Crystal & Space group & Theory & Spin polarisation of current [%] \\
\hline
Ba5VN5 & C2/m & r2SCAN+rVV10 & 98 \\
Ta$_3$VMoSe$_{10}$ & R3m & r2SCAN+rVV10 & -4 \\